formula; symmetry; functional; largest lasting moment of a d shell in the paramagnet [μB]; largest instantaneous moment of a d shell [μB]; mass enhancement of the quasiparticles
Cr7Ga; I4/mmm; PBEsol+DMFT; 0.321; 2.022; 1.336